MACE-MPA-0 (machine-learned potential) predicts that Pt2ZnCoO4 (space group P2/m) (remark: without LO-TO splitting) has a highest zone-center phonon of 509 cm-1.
PBE gives monoclinic FeZnSSe (space group Cm) (+0.8% biaxial strain in the (001) plane) a volume of 21.2 Å³/atom.